r²SCAN run on Rb₃NpO₄(OH)₂·3H₂O (space group C2/c) finished: O–H nearest-neighbor distance = 0.97 angstrom, Np–O nearest-neighbor distance = 1.87 angstrom, Rb–O nearest-neighbor distance = 2.90 angstrom
r²SCAN run on YAgIn (space group P-6m2) finished: Ag–In nearest-neighbor distance = 2.77 angstrom, Y–Ag nearest-neighbor distance = 3.29 angstrom
r2SCAN+U run on Mn₃CrO₆ (space group R-3) finished: Mn–O nearest-neighbor distance = 1.92 angstrom, Cr–O nearest-neighbor distance = 1.96 angstrom
r2SCAN+rVV10 run on K6HBr3Cl2 (space group C2/m) finished: K–H nearest-neighbor distance = 3.00 angstrom, K–Cl nearest-neighbor distance = 3.12 angstrom, K–Br nearest-neighbor distance = 3.21 angstrom
r²SCAN run on RhPtZnIn (space group Pmmm) finished: Pt–Zn nearest-neighbor distance = 2.72 angstrom, Rh–In nearest-neighbor distance = 2.72 angstrom
r²SCAN run on PdCu₂Ag (space group Cmmm) finished: Cu–Ag nearest-neighbor distance = 2.64 angstrom, Pd–Cu nearest-neighbor distance = 2.64 angstrom
r2SCAN+rVV10 run on K₂P (space group R-3m) finished: P–P nearest-neighbor distance = 2.31 angstrom, K–P nearest-neighbor distance = 3.11 angstrom
r²SCAN run on ScZr2InB (space group P4/mmm) finished: Sc–B nearest-neighbor distance = 2.32 angstrom, Zr–B nearest-neighbor distance = 2.33 angstrom, Zr–In nearest-neighbor distance = 3.29 angstrom
r²SCAN run on V₃W₄Mo (space group P4/mmm) finished: V–W nearest-neighbor distance = 2.66 angstrom, W–Mo nearest-neighbor distance = 2.70 angstrom
r²SCAN run on Cs₄KCd₃F₁₂ (space group Im-3m) finished: Cd–F nearest-neighbor distance = 2.08 angstrom, K–F nearest-neighbor distance = 2.47 angstrom, Cs–F nearest-neighbor distance = 3.22 angstrom
r2SCAN+U run on MgMn6Nb4O18 (space group P3) finished: Nb–O nearest-neighbor distance = 1.84 angstrom, Mn–O nearest-neighbor distance = 1.86 angstrom, Mg–O nearest-neighbor distance = 2.01 angstrom
r²SCAN run on Cr₃Pd₁₂Zn (space group P4/mmm) finished: Cr–Pd nearest-neighbor distance = 2.74 angstrom, Pd–Pd nearest-neighbor distance = 2.74 angstrom, Pd–Zn nearest-neighbor distance = 2.74 angstrom